DFT results

Q: What does HSE06 give for Sc3Au2Cu(110) surface (P4/mmm, no. 123) (film thickness 11.7 Å)?
A: The computed VBM–CBM gap is 0.0 eV.

Task: estimate the SevenNet-l3i5 (machine-learned potential) result for CdSnZnO3 (P21/m, no. 11).
Answer: K0 46 GPa

Task: estimate the r2SCAN result for Ir6Fe3Ni5 (Amm2).
Answer: net magnetic moment μ 1.0 μB/atom

Task: estimate the HSE06 result for Lu4Zr3O12 (P-1, no. 2).
Answer: lattice parameter a 6.260 Å, unit cell dimension b 6.289 Å and lattice parameter c 6.450 Å

Task: estimate the HISS+SOC result for the (001) surface of GaNbO4 (P2/c) (4.9 Å film).
Answer: EA 3.7 eV

Q: What does PBEsol give for the (010) surface of Au2GaTe3 (Cc) (6.6 Å film)?
A: The mean density of states in a window of roughly ±0.2 eV centred on EF is 0.481 states/eV per atom.

Task: estimate the MACE-MPA-0 (machine-learned potential) result for a Mo-on-Ta substitution in ordered Ta0.5Nb0.5W3 (P4/mmm, no. 123) (1 of 4 replaced).
Answer: energy of substitution 0.1 eV

Task: estimate the HSE06 result for Fe2CoPt3 (P2/m, no. 10) (remark: doubtful: it includes the strain energy of another functional's geometry).
Answer: enthalpy of formation -0.5 eV/atom